Computed values

compound & system & method & quadrupole coupling eQVzz/h of ¹¹⁵In [MHz] & net spin on the atom (in its Voronoi cell) [electrons] \\
\hline
bixbyite indium oxide & Sn–C defect pair (Sn$_{In}$–C$_{O}$), charge 0, spin 1/2, on the In site with 6 O at a mean 2.18 Å, about C1 symmetry, nucleus: In with 5 O at 2.14 to 2.43 Å and 1 C at 2.18 Å, 2.18 Å from the atom with the most spin & r2SCAN on HSE06 geometries & -251 & -0.003 \\